* Cs₂MgZnAg₂Se₄ (space group C222): N12 bulk modulus 18 GPa